Crystal  Space group  System  Functional  Remark  Result
an O vacancy holding one H in amorphous In-Ga-Zn oxide (In:Ga:Zn = 1:4:1)  -  mean over sites  HSE06  a learned potential made the glass; not checked against measurements; the RPA puts such levels lower in energy; some of its traps are shallow in r2SCAN, and may ionise in a larger cell  (-/+) defect level below the bottom of the conduction band -0.51 eV; +1/-1 defect level depth below the conduction band edge (positive = below E$_{C}$), after any hop to a lower-energy site in each charge state -0.58 eV
monoclinic HfO2  P21/c  Rh on Hf's site, charge -1, atom: Hf with 7 O at 2.06 to 2.24 Å, 3.8 Å from the defect  r2SCAN ΔSCF  such values missed their lab check, which had only other elements; the frozen core may make Hf's shifts 10 to 20% too large  E$_{B}$(Hf 4f) − E$_{B}$(Hf 4f, perfect crystal) -0.42 eV; initial-state term of ΔE$_{B}$(Hf 4f) (defective minus perfect crystal) -0.39 eV; final-state contribution to the Hf 4f core-level shift relative to the perfect crystal -0.03 eV
near-interface Si dangling bond with three O back-bonds at SiO$_{2}$/Si(001)  -  z = 3.1 Å into amorphous SiO$_{2}$, with z = 0 at interface 1  HISS  one site in one model; the same calculation in HSE06 missed its lab check  thermodynamic transition level ε(+1/0) relative to the Si valence band maximum 0.43 eV
amorphous In-Ga-Zn oxide (In:Ga:Zn = 2:1:2)  -  Zn atom (neighbours O at 1.89, 1.91 and 1.98 Å; nearest metal Ga at 2.88 Å; 1.9 Å from the defect) at an O vacancy (charge +1; the missing O was bonded to 1 In, 1 Ga and 1 Zn; nearest metals Ga at 1.7 Å, Zn at 1.9 Å, In at 2.1 Å, Zn at 3.3 Å and In at 3.4 Å)  LAK on r2SCAN geometries  not checked against measurements; a learned potential made the glass; the isotropic part lacks core polarization; this form is never the stable one in HSE06  zinc-67 isotropic hyperfine constant 93.0 MHz; smallest-magnitude principal value of the ⁶⁷Zn hyperfine tensor 81.0 MHz; intermediate-magnitude principal value of the ⁶⁷Zn hyperfine tensor 87.0 MHz; principal ⁶⁷Zn hyperfine coupling constant of largest magnitude 111 MHz
a single Ti adatom on TiN(111), with a full layer of O in the places of the next N  -  -  r2SCAN+rVV10  an idealized termination  d$_{TS}$(ad–O), shortest, lowest-barrier hop 1.90 angstrom; h$_{TS}$ of the easiest hop (zero at the clean surface's outermost atom) 1.34 angstrom; Bader charge at the transition state for the most favourable hop 1.47 e; magnitude of the Hirshfeld atomic spin population N↑ − N↓ of the adatom at the easiest hop's saddle point 1.65 μ_B
reaction HF + SiH(OH)$_{3}$ → SiF(OH)$_{3}$ + H$_{2}$ in aqueous solution  -  solutes in molecular (undissociated) form, 1 M in pure water, implicit solvation only  DLPNO-CCSD(T)/CBS//B3LYP-D4 plus ωB97M-V/SMD solvation  checked against only a few measurements; the continuum hydrates HF too weakly  Δ$_{r}$G(25 °C) -122.8 kJ mol⁻¹
gaseous Ag(OH)  -  name: hydroxosilver  r2SCAN-D4//ωB97X-D3(BJ)  not checked against measurements  IP_vert 9.12 eV; adiabatic IE 9.00 eV; vertical electron affinity (VEA) 1.17 eV; AEA 1.25 eV; anion vertical detachment energy 1.32 eV
N-for-O substitution in a monoclinic ZrO$_{2}$(010) stack with TiN(001) electrodes on both sides and 5.5 extra O per nm²  -  0.7 Å from the outermost atomic plane of the electrode at interface 1, coordinated by 1 Ti and 2 Zr, 9.2×10¹³ cm⁻²  HSE06  one site in one model; the defect moves or rebonds away from this site; includes another atom's leaving its site; includes a wider rearrangement of the stack; not checked against measurements  formation energy with the electron reservoir at the electrode Fermi level and N$_{2}$ and O$_{2}$ molecules as the atomic reservoirs 2.81 eV
amorphous In-Ga-Zn oxide (In:Ga:Zn = 1:2:1)  -  O atom (bonded to 1 In and 2 Ga; to 1 In and 3 Ga without the defect; 1.55 Å from the defect) at interstitial H (charge -1; as a hydroxyl; nearest metals Ga at 2.4 Å, In at 2.5 Å, Ga at 2.8 Å, Ga at 2.9 Å and In at 3.0 Å)  r2SCAN  such values missed their lab check; a learned potential made the glass; it may ionize in a larger cell; metals trap two of the electrons, and in HSE06 such forms are almost never as stable as charge +1; includes a lasting rearrangement of the glass  C_Q(¹⁷O) -3.63 MHz; η$_{Q}$ 0.64
an isolated pair of neutral Cr and Rb atoms  -  lowest electronic state found, relative to the separate atoms  scalar-relativistic ωB97M-V  not checked against measurements  interaction energy at a separation of 2 Å 2.494 eV; interaction energy at a separation of 2.2 Å 1.036 eV; interaction energy at a separation of 2.4 Å 0.204 eV; interaction energy at a separation of 2.6 Å -0.307 eV; interaction energy at a separation of 2.8 Å -0.617 eV
the gas-phase oxidative addition MoCl4 + CH3OH → MoH(CH3O)Cl4  -  -  PW6B95-D3(BJ)//ωB97X-D3(BJ)  the same calculation in ωB97M-V missed its lab check on activation energies  ΔH‡(298 K) relative to separated reactants on the singlet surface 192.5 kJ mol⁻¹
gas-phase reaction Si2H6 + NH3 → SiH3(NH2) + SiH4  -  -  CCSD(T)//PBE0-D3(BJ)  not checked against measurements; the barrier from the reactants' complex may be much higher  ΔH‡ (298 K), one step, relative to separated reactants 167.0 kJ mol⁻¹
N dangling bond (backed by two Si) near the interface of Si$_{3}$N$_{4}$ on the polar faces of GaN  -  5.5 Å into the amorphous Si3N4 from interface 1, the Ga face, (0001), of GaN against Si3N4, total charge 0, reaction: N• + H2 → N-H + H  r2SCAN  one path at one site in one model; the released atom ends up bonded, not free; not checked against measurements  activation energy of the reverse reaction 1.07 eV
methylated a-SiO$_{2}$ slab modeling SiOCH, bearing 2.8 Si-CH$_{3}$ groups and 1.4 OH groups per nm²  -  reaction O-H* + Ru(EtCp)(dmpd) → O-Ru(EtCp)* + Hdmpd (Ru(EtCp)(dmpd) = (2,4-dimethylpentadienyl)(ethylcyclopentadienyl)ruthenium) at a full inhibitor layer of bis(dimethylamino)dimethylsilane (bound by SiMe2(NMe2)2 + H* → SiC4H12N* + C2H7N; 0.7 per nm²), A = 1.45 nm², P = 10 Pa  transition-state theory on rev-vdW-DF2//r2SCAN+rVV10  not checked against measurements; from a constrained structure, not a true saddle; one patch of a glass that a learned potential made; the slab may have a lower form; the top may be a constrained point on the way into the layer; with estimated vibrations  log10 of the site-normalized net reaction rate in s⁻¹ at 150 °C, with competing channels neglected -18.3; log10 of the site-normalized net reaction rate in s⁻¹ at 250 °C, with competing channels neglected -14.0; log10 of the site-normalized net reaction rate in s⁻¹ at 350 °C, with competing channels neglected -11.7
amorphous phase of Y$_{2}$Si$_{2}$O$_{7}$  -  reaction Y-O + H2O → Y-OH + H-O of one molecule with one Y-O bond, for one 2.31 Å bond chosen as representative, with 7 O around the Y under attack and 1 Si plus 2 Y around the leaving O, at 87° and 127° to the bond  rev-vdW-DF2 on r2SCAN+rVV10 geometries  barely checked against measurements; a learned potential made the glass; other bonds change too; probably about 0.2 eV too low, to judge by coupled cluster on molecules; the search is unsure in glasses with a metal; the highest of 2 saddles; the H passes by way of another atom; the attacked bond doesn't fully break  E(TS) − E(free molecule) − E(empty glass) 0.70 eV
oxidative attack of peracetic acid on the Si–Sn bond of SiH$_{2}$(OH)–SnH$_{3}$ (a cluster mimicking SiGeSn) in aqueous medium  -  3 extra explicit H2O, [etchant] = 1 M, multistep oxidation pathway  r2SCAN-D4/SMD//B3LYP-D4  this method missed its lab check  G(reactant complex) − G(separated reactants) at 25 °C 13.2 kJ mol⁻¹; free energy of activation from the separated reactants to the first transition state at 25 °C (Si–O bond formation with 2 hydrogen transfers) 47.1 kJ mol⁻¹; free energy of the adduct intermediate relative to the isolated reactants at 25 °C 43.6 kJ mol⁻¹; ΔG‡ of TS2 measured from the separated reactants at 25 °C (Sn–O formation with Si–Sn and O–O scission and H transfer) 48.6 kJ mol⁻¹; Gibbs free energy of the product complex relative to the separated reactants at 25 °C -438.8 kJ mol⁻¹
aqueous [FeCl$_{5}$(H$_{2}$O)]²⁻ ion  -  geometry: octahedral, multiplicity: 6  ωB97M-V/SMD//B3LYP-D4 with 12 explicit outer waters  -  intrinsic atomic orbital charge summed over the explicit outer waters -0.28 e
clean (111) surface of copper  -  reaction Hf(NMe2)4 → C8H23HfN4* + H* (by C-H scission; Hf(NMe2)4 = tetrakis(dimethylamido)hafnium) at a full inhibitor layer of HCOOH (bound by HCOOH → CHO2* + ½ H2; 6.7 per nm²), less one molecule per cell,, cell footprint 1.48 nm²  r2SCAN+rVV10  an unconfirmed saddle; the inhibitors move aside, over an unknown barrier  transition-state C–H distance (reacting atoms) 1.41 angstrom; transition-state H–Cu distance (reacting atoms) 2.19 angstrom; transition-state C–Cu distance (reacting atoms) 3.39 angstrom
single Ni atom on freestanding pristine monolayer 1T-TiS$_{2}$  -  adsorption geometry, 48-atom sheet under periodic boundary conditions  r2SCAN+rVV10  -  adatom-side work function 5.72 eV
surface-bound CN on the mixed Si/Ti-terminated (0001) plane of Ti$_{5}$Si$_{3}$  -  1.44 nm² of surface per periodic cell  r2SCAN+rVV10//rev-vdW-DF2  not checked against measurements; run without spin, with rev-vdW-DF2's change with spin added; the program warned about an electronic state  adlayer energy of formation normalized per adsorbate, 0.7 adsorbates per nm², reference gases CH$_{4}$, NH$_{3}$ and H$_{2}$ 0.47 eV; adlayer energy of formation normalized per adsorbate, 2.8 adsorbates per nm², reference gases CH$_{4}$, NH$_{3}$ and H$_{2}$ 1.02 eV; adlayer energy of formation normalized per adsorbate, 3.5 adsorbates per nm², reference gases CH$_{4}$, NH$_{3}$ and H$_{2}$ 1.32 eV; adlayer energy of formation normalized per adsorbate, 4.2 adsorbates per nm², reference gases CH$_{4}$, NH$_{3}$ and H$_{2}$ 1.52 eV
C$_{2}$H$_{6}$NO$_{2}$⁺ dissolved in water  -  singlet, protonated at amine N and carboxyl O; ligand, in any protonation state: glycinate  B3LYP-D4/C-PCM with no outer waters  -  bond distance d(O–H) for the H with the most positive atomic charge 0.977 angstrom; zero point energy E$_{ZP}$ 246.4 kJ mol⁻¹
LaF3(0001)  -  reaction La* + F* + HNMe2(g) → La(NMe2)* + HF(g) at a top La atom (originally bonded to 9 F), 1.33 nm² cell  ωB97M-V//r2SCAN+rVV10  not checked against measurements  reaction energy of ligand uptake 1.75 eV
the reaction W(CO)2* → W(CO)* + CO* on Si-terminated tetragonal WSi2(112)  -  -  rev-vdW-DF2  -  stretched W-C bond length in the TS geometry (bond breaking) 2.56 angstrom; TS imaginary mode frequency with a frozen slab (absolute value) 45 cm-1; net QTAIM charge on the adsorbate in the transition state -0.56 e; E$_{ZPE}$(TS) − E$_{ZPE}$(IS) -0.02 eV
the reaction TiCl4(g) + 3 SiH2Cl2(g) → TiSi(s) + 2 SiCl2(g) + 6 HCl(g)  -  -  optB88-vdW//rev-vdW-DF2  this method missed its lab check, putting depositions too far uphill  ΔE$_{elec}$ of reaction 7.91 eV; Gibbs free energy of reaction at 200 °C and 1 bar partial pressure of each gas 5.18 eV; Gibbs free energy of reaction at 300 °C and 1 bar partial pressure of each gas 4.65 eV; Gibbs free energy of reaction at 400 °C and 1 bar partial pressure of each gas 4.12 eV
diffusion of boron along the Σ3 (111)[1$\bar{1}$0] symmetrical tilt grain boundary in body-centered cubic molybdenum  -  -  r2SCAN  this method missed its lab check  energy barrier for interstitial boron migration parallel to [1$\bar{1}$0] 1.87 eV; energy barrier for interstitial boron migration parallel to [11$\bar{2}$] 1.91 eV
fluorosilicate glass (SiOF) with 7% F (modelled as Si36F8O68)  -  one N2 molecule, at one cell's bottleneck, in a ring of 9 Si and 9 O atoms, centred 1.68 Å from the nearest atom of the undisturbed glass, closest contact N to F 2.48 Å  r2SCAN on r2SCAN+rVV10 geometries  not checked against measurements; the glass is a bond-switching model  permeation activation energy E$_{P}$ (maximum along the most favorable pathway through the glass, measured from the free gas) 1.16 eV; percolation barrier for diffusion through the glass, measured from the deepest site 1.24 eV
gaseous Rh(acac)(C4H6)  -  name: (acetylacetonato)(butadiene)rhodium  ωB97M-V//ωB97X-D3(BJ)  -  positive-ion energy change on relaxing from the neutral's geometry -0.28 eV
4H-SiC  P63mc  Si on C's site next to interstitial O, 4H polytype, charge 0, C1 symmetry  RPBE at r2SCAN's lattice  the structure changed as it relaxed  ⟨d(O–Si)⟩ over 2 Si neighbors of the defect O 1.620 angstrom; 2nd shortest Si–O bond length at the defect 1.636 angstrom
Cl-terminated Si(111)  -  reaction GeH4(g) + Cl* → GeH3* + HCl(g) (exchange with a surface group; the two bonds swap partners) at a surface Si atom, calculated in a cell of 1.15 square nanometers  rev-vdW-DF2//r2SCAN+rVV10  not checked against measurements  reaction barrier with respect to the adsorbed initial state 3.00 eV; ΔE$_{TS}$ (vs. separated reactants) 2.85 eV; E(TS) − E(adsorbed products) 2.54 eV; overall energy barrier including desorption (largest rise from any state to a subsequent one) 3.00 eV
gas-phase reaction SnCl(NH$_{2}$)$_{3}$⁻ → SnCl(NH$_{2}$)$_{2}$ + NH$_{2}$⁻  -  -  ωB97M-V//ωB97X-D3(BJ)  not checked against measurements  ΔE of dissociation at 0 K 3.24 eV
bare W(110)  -  C atom (in C8H23N4Ti; bonded to 2 H and N, and to 3 W of the surface; one of 2 alike) of reacted Ti(NMe2)4 (split into C8H23N4Ti (on W) and H (on W)), coverage 0.88 per nm²  PBEsol ΔSCF on r2SCAN+rVV10 geometries  not checked against measurements; other products may be lower  C 1s binding energy shift with respect to C bound to 3 H and one N in gas-phase TDMAT (work function of the adsorbate-free surface added) -0.29 eV
OH-terminated m-ZrO$_{2}$($\bar{1}$11) (4.5 bridging OH nm⁻²)  -  O atom (bonded to H and C, and to Zr of the surface; donating an H bond to O) of intact adsorbed EtOH, 0.75 nm⁻² coverage  r2SCAN on r2SCAN+rVV10 geometries  a bond of the surface opens  Q$_{Bader}$ of O (ground state) -1.27 e; QTAIM charge of O in the presence of the core hole, including the hole's charge -0.76 e; gain in QTAIM electron population of the adsorbate due to the core hole (exaggerates the charge transfer) 0.22